DFT-LDA gives germanium incorporated on the arsenic sublattice in ordered In$_{0.5}$Ga$_{0.5}$As$_{0.5}$Sb$_{0.5}$ (I2$_1$2$_1$2$_1$, orthorhombic) (25% Ge) a theoretical HOMO-LUMO gap of 0.000 eV.

AM05 predicts that the (10$\bar{1}$0) facet of Ti$_6$Bi$_2$P (P$\bar{6}$2m, hexagonal) (18.8 Å film) has a work function Φ of 3.5 eV.